Simulation summary

| Formula | Space group | System | Theory | Result |
|---|---|---|---|---|
| scandium hafnium tin carbide Sc2HfSnC | P4/mmm, No. 123 | - | hybrid DFT (HSE06) | enthalpy of formation -0.8 eV/atom |
| HfZrZn2 | Fm-3m | - | revTPSS | enthalpy of formation -0.3 eV/atom |
| Ga3AlN3As | Pm | on the lattice of In3AlN3As | DFT (r2SCAN) | density of electronic states g(E) within roughly 0.2 eV on either side of the Fermi level 0.069 states/eV per atom |
| magnesium mercury beryllium sulfide MgHg2Be2S5 | Imm2, No. 44 | - | r²SCAN+SOC | enthalpy of formation -0.8 eV/atom |